Simulation summary

* amorphous HfO₂ with 6.7 OH per 100 Å² of surface, reaction O-H* + InCp → O-In* + CpH (InCp = (cyclopentadienyl)indium), 1.19 nm² cell: ωB97M-V//r2SCAN+rVV10 (remark: not checked against measurements; one patch of a glass that a learned potential made) ΔE, separated reactants → adsorbed products -0.68 eV, ΔE_rxn (separated reactants → separated products) -0.21 eV, product desorption energy 0.47 eV